In experiments on BaNiO3 (P63/mmc), a = 5.635, c = 4.804 Å (hexagonal, powder X-ray diffraction). When hexagonal perovskite barium nickelate is calculated with hybrid DFT (HSE06), the cell parameter a is 5.646 Å and the c-axis lattice parameter is 4.774 Å.